Calculated properties

amorphous indium gallium oxide with an atomic In:Ga ratio of 3:1, O atom (bonded to 3 Ga; 2.94 Å from the defect) at an O vacancy holding one H (charge +1; as H on metal; the missing O was bonded to 1 In and 2 Ga; nearest metals Ga at 2.1 Å, In at 2.3 Å, Ga at 2.7 Å, Ga at 3.3 Å and In at 3.5 Å) by DFT (r2SCAN) (remark: such values missed their lab check; a learned potential made the glass) => NQCC C_Q for ¹⁷O 4.37 MHz, EFG asymmetry parameter η 0.61
low-density a-InGaZnO4 (ρ = 4.75 g/cm³), O atom (bonded to 1 In and 2 Zn; 3.30 Å from the defect) at interstitial H (charge -1; as H on metal; nearest metals In at 1.9 Å, Zn at 1.9 Å, In at 2.3 Å, Ga at 3.1 Å and In at 3.3 Å) by DFT (r2SCAN) (remark: such values missed their lab check; a learned potential made the glass; usually not the lowest form at this charge; includes a lasting rearrangement of the glass) => NQCC C_Q for ¹⁷O 4.71 MHz, EFG asymmetry parameter η 0.89
In-Ga-Zn oxide (amorphous, 2:2:1 metal atomic ratio), O atom (of a hydroxyl; neighbours Zn at 2.10 Å (which has 5 O), In at 2.23 Å (5 O), Ga at 2.30 Å (4 O); H at 0.970 Å; 0.97 Å from the defect) at interstitial H (charge -1; as a hydroxyl; nearest metals Zn at 2.5 Å, Ga at 2.5 Å, In at 2.7 Å, Ga at 2.8 Å and Ga at 2.8 Å) by HSE06 on r2SCAN geometries (remark: such values missed their lab check; a learned potential made the glass; metals trap two of the electrons, and in HSE06 such forms are almost never as stable as charge +1) => NQCC C_Q for ¹⁷O -5.31 MHz, EFG asymmetry parameter η 0.78
amorphous gallium zinc oxide with an atomic Ga:Zn ratio of 1:2, O atom (bonded to 1 Ga and 3 Zn; 3.12 Å from the defect) at interstitial H (charge +1; as a hydroxyl; nearest metals Zn at 2.5 Å, Zn at 2.7 Å, Zn at 2.8 Å, Ga at 2.8 Å and Ga at 3.1 Å) by LAK on r2SCAN geometries (remark: such values missed their lab check; a learned potential made the glass; includes a lasting rearrangement of the glass) => NQCC C_Q for ¹⁷O -3.14 MHz